A Cl atom (bonded to Si of the surface) of reacted BCl3 (split into BCl2 (on O) and Cl (on Si)) on amorphous SiO$_{2}$ bearing 4.1 fluorine atoms per square nanometer (θ = 0.69 nm⁻²) was studied in HSE06 ΔSCF on r2SCAN+rVV10 geometries (remark: not checked against measurements; one small patch, and a learned potential made the glass; the surface is metastable, as it has a lower form; other products may be lower), where its core-level Cl 2p3/2 binding-energy shift (relative to Cl bonded to B in gaseous BCl3) equals -0.84 eV. the gas-phase dissociative electron attachment e⁻ + Zn(NEtMe)2 → Zn(NEtMe)⁻ + NEtMe was studied in ωB97M-V//ωB97X-D3(BJ) (remark: not checked against measurements), where its thermochemical threshold energy at 0 K equals 1.67 eV. polar orthorhombic (Pca21) ZrO$_{2}$ with Sc on 6.25% of the cation sites and F on 3.12% of the anion sites (0 GPa, Zr$_{30}$Sc$_{2}$O$_{62}$F$_{2}$ quasirandom supercell, single configuration) was studied in DFT (LDA) (remark: not checked against measurements), where its theoretical band gap (counting any defect levels) equals 3.90 eV. Within rev-vdW-DF2//r2SCAN+rVV10, the reaction [C4H9S]* + Mo(NtBu)2(NMe2)2 → NMe2* + [C4H9S]Mo(NtBu)2(NMe2) (Mo(NtBu)2(NMe2)2 = bis(tert-butylimido)bis(dimethylamido)molybdenum) at a full inhibitor layer of butanethiol (bound by BuSH → C4H9S* + ½ H2; 5.6 per nm²), less one molecule per cell, on clean TiN(100) surface (surface cell area 1.78 nm²) (remark: not checked against measurements; from a constrained structure, not a true saddle; the reference layer relaxed to a lower form) is found to have a transition-state energy (relative to the separated reactants) of 5.64 eV. the gas-phase dissociation GaMe(CF3)⁺ → Ga(CF3) + CH3⁺ was studied in ωB97M-V//ωB97X-D3(BJ) (remark: not checked against measurements), where its dissociation energy at 0 K equals 4.02 eV. Within optB86b-vdW on r2SCAN geometries, Au$_{Ni}$ in Ni-Al compound NiAl [#221] (rich conditions defined by equilibrium with the elemental solids or by vacancy formation energies falling to zero, other intermetallic or compound phases disregarded) (remark: not checked against measurements) is found to have a solution energy (Ni-rich, Au from bulk Au) of 1.08 eV and a solution energy (Al-rich, Au from bulk Au) of 0.02 eV. Within LAK on r2SCAN geometries, crystalline InGaZnO$_{4}$ (R3m) at a substitutional B doping level of 3.1×10²¹/cm³ (In-site fraction 25%) (gallium and zinc occupying different crystal layers, neutral dopant superlattice, r2SCAN cell parameters of the undoped host, site symmetry m (C$_{s}$), SOC excluded) (remark: not checked against measurements; the host is distorted throughout the cell) is found to have a number of free carriers per dopant in the host's bands of 0.00. Within LAK on r2SCAN geometries, an O atom (bonded to 1 In, 1 Ga and 1 Zn; to 2 In, 1 Ga and 1 Zn without the defect; 3.05 Å from the defect) at an O vacancy holding one H (charge -1; as H on metal; the missing O was bonded to 1 In, 1 Ga and 2 Zn; nearest metals Zn at 1.9 Å, Ga at 1.9 Å, Zn at 2.4 Å, In at 3.2 Å and Ga at 3.4 Å) in amorphous In-Ga-Zn-O (In:Ga:Zn = 3:1:2) (remark: such values missed their lab check; a learned potential made the glass; it may ionize in a larger cell; metals trap two of the electrons, and in HSE06 such forms are almost never as stable as charge +1) is found to have a quadrupole coupling C_Q of ¹⁷O of 3.87 MHz. Within r2SCAN on r2SCAN+rVV10 geometries, O_N at the 180° domain wall parallel to (10$\bar{1}$0) in hexagonal wurtzite AlN (IDB*-type inversion domain wall (zigzag), defect in the +1 charge state, areal defect density 1/185 Å⁻², flat-wall migration) (remark: not checked against measurements; uncorrected for its images' field, which can attract the wall) is found to have a barrier for the wall to step through the defect (easier direction) of 5.553 eV, a barrier for the wall to step through the defect (harder direction) of 5.766 eV, a highest overall climb for the wall to pass the defect (easier direction) of 6.152 eV and a highest overall climb for the wall to pass the defect (harder direction) of 6.152 eV. Within r2SCAN+rVV10, polar orthorhombic (Pca21) Hf0.5Zr0.5O2 with Y on 6.25% of the cation sites and Ta on 6.25% of the cation sites ((001) film at -2% biaxial strain, one quasi-random Hf14Zr14Y2Ta2O64 cell) (remark: not checked against measurements) is found to have a mean static permittivity (at fixed strain) of 21.8, a static permittivity normal to the film (at fixed strain) of 23.4, a mean optical permittivity of 4.91, a static permittivity along the long axis a (at fixed strain) of 19.2, a static permittivity along b (at fixed strain) of 23.0 and a static permittivity along the polar axis c (at fixed strain) of 23.4. Within r2SCAN + a Boltzmann size-effect model, MgNiGe (magnesium nickel germanide) [#62] (monocrystalline with (111) top facet, current flow in the plane of that facet and normal to [1$\bar{1}$0], zero surface specularity) (remark: not checked against measurements; its bulk resistivity comes from a calculation that missed its lab check) is found to have a square-wire resistivity at 295 K (5 nm wide) of 47.8 μΩ cm, a square-wire resistivity at 295 K (10 nm wide) of 32.6 μΩ cm and a square-wire resistivity at 295 K (20 nm wide) of 24.7 μΩ cm. the gas-phase dissociation MeCHO⁺ → CH3CO + H⁺ (parent molecule: acetaldehyde) was studied in ωB97M-V//ωB97X-D3(BJ) (remark: not checked against measurements), where its dissociation energy at 0 K equals 7.14 eV. Within r2SCAN+rVV10, Pt$_{Ge}$ in rhombohedral GeTe (remark: this charge state isn't settled) is found to have a Bader charge of the Pt atom (defect charge 0) of -0.33 e and a Bader charge of the Pt atom (defect charge -2) of -0.60 e. gaseous Nb(NEt2)2 (name: bis(diethylamido)niobium) was studied in ωB97M-V//ωB97X-D3(BJ), where its change in the cation's energy on relaxing from the neutral's geometry (the cation is rearranged) equals -0.50 eV and its change in the anion's energy on relaxing from the neutral's geometry equals -0.03 eV. the gas-phase reaction Al(MeCp)(CH3)2 → AlH(CH3)2 + cyclo[C(CH2)CHCHCHCH] was studied in optB88-vdW//PBE0-D3(BJ) (remark: the same calculation in ωB97M-V missed its lab check on main-group barriers; the saddle lies below the separated products; a bond opens before this saddle, over an unknown barrier), where its activation enthalpy at 298 K (one step) equals 145.4 kJ/mol. the gas-phase dissociative ionization e⁻ + tBuCHO → (CH3)2CCHO⁺ + CH3 + 2 e⁻ (parent molecule: 2,2-dimethylpropanal) was studied in CCSD(T)//ωB97X-D3(BJ), where its thermochemical threshold energy at 0 K equals 11.49 eV. CH$_{4}$* → CH$_{3}$* + H* on the Si-terminated Mo$_{3}$Si(110) surface was studied in rev-vdW-DF2 (remark: the barrier may be too low, as DFT didn't follow the whole path), where its C-H distance in the transition state (breaking bond) equals 1.66 Å, its magnitude of the transition state's imaginary frequency (rigid slab) equals 485 cm-1, its net Bader charge on the adsorbate in the transition state equals -0.58 e and its zero-point correction to the forward barrier equals -0.10 eV. Within DFT (r2SCAN), the noncentrosymmetric orthorhombic Pca2₁ polymorph of HfO$_{2}$ ((001)-oriented film at +2% biaxial strain, lowest unconstrained polarization-switching path found for 32 formula units) (remark: not checked against measurements; the path passes a structure below both polar states; its saddle is one of uniform reversal) is found to have a switching barrier of 17.7 meV per formula unit. Within r2SCAN-D4/SMD//B3LYP-D4 with 12 explicit outer waters, the ligand exchange reaction [Ga(H$_{2}$O)$_{6}$]³⁺ + CHO$_{2}$⁻ → [Ga(CHO$_{2}$)(H$_{2}$O)$_{5}$]²⁺ + H$_{2}$O in water (ligand, in any protonation state: formate) (remark: the same calculation in ωB97M-V/SMD missed its lab check; the method's mean absolute error on like measurements is 1.9 log units) is found to have a log10 of the binding constant at 25 °C of 2.6. Within HSE06 on r2SCAN geometries, an O atom (bonded to 2 Ga and 2 Zn; 3.66 Å from the defect) at interstitial H (charge +1; as a hydroxyl; nearest metals Ga at 2.2 Å, Zn at 2.4 Å, Zn at 2.5 Å, Zn at 2.6 Å and Ga at 2.7 Å) in amorphous Ga-Zn oxide (Ga:Zn = 1:1) (remark: such values missed their lab check; a learned potential made the glass) is found to have a quadrupole coupling C_Q of ¹⁷O of 3.42 MHz. Within DFT-PBEsol, the band of the symmetric Si-H stretch of SiH3 bonded to Ge (one mode per cell) at the reacting site after the step SiH3CH3(g) → SiH3* + CH3* (at neighbouring atoms of two dimers in one row (bare Ge and bare Ge)) on Si(001)-2×1 with all other surface sites capped by H (2.4 nm² surface cell) (remark: not checked against measurements; the product may have lower forms) is found to have an infrared intensity (per cell, field normal to the surface) of 24 km/mol. Within HSE06 on r2SCAN geometries, crystalline InGaZnO$_{4}$ (R3m) at a substitutional Ta doping level of 1.4×10²¹/cm³ (In-site fraction 11.1%) (Ga and Zn ordered into separate layers, periodic impurities in the neutral charge state, lattice vectors from r2SCAN before doping, SOC off) (remark: not checked against measurements) is found to have a Fermi level above the conduction band edge (undoped host with as many electrons in jellium) of 2.001 eV. An O atom (bonded to 3 In and 1 Ga; 3.38 Å from the defect) at interstitial H (charge -1; as a hydroxyl; nearest metals In at 2.6 Å, Ga at 2.7 Å, In at 2.7 Å, In at 3.1 Å and Zn at 3.2 Å) in amorphous In-Ga-Zn-O (In:Ga:Zn = 10:1:1) was studied in LAK on r2SCAN geometries (remark: such values missed their lab check; a learned potential made the glass; metals trap two of the electrons, and in HSE06 such forms are almost never as stable as charge +1; includes a lasting rearrangement of the glass; the sign means little, as η is near 1), where its quadrupole coupling C_Q of ¹⁷O equals -2.06 MHz. Tris(acetylacetonato)ruthenium adsorbed on amorphous MoO3 with 4.1 OH per nm² (a model of molybdenum's native oxide) (1.46 nm² cell) was studied in HSE06-D3(BJ)//r2SCAN+rVV10 (remark: not checked against measurements; an electron probably moves on adsorption; one patch of a glass that a learned potential made; the adsorbed molecule is an ion), where its molecular adsorption energy (negative if bound) equals -1.94 eV.